Calculated properties

Formula; Space group; Functional; Calculated energy band gap [eV]
TiCoNiAl; P4222; WC; 0.00